Computed values

r2SCAN meta-GGA gives vanadium (V, which isn't a vacancy) on Si's site in β-Si3N4 (space group P63/m) (net spin 2 μB at charge -1 and 3 μB at charge -2) (remark: such energies were too low in their lab check) a vertical absorption energy for exciting an electron from the defect at charge -2 to the conduction band of 1.12 eV and a vertical emission energy for recombination of a valence band hole with the defect in charge state -2 of 3.86 eV.
DD-r2SCAN predicts that interstitial F in monoclinic HfO2 (space group P21/c) (net spin 2 μB at charge +1 and 1 μB at charge 0, in a metastable form at charge +1) (remark: the same atoms are lower as another defect; the host also self-traps holes; such values missed their lab check) has a vertical photoionization energy for hole emission from charge state +1 of 2.14 eV.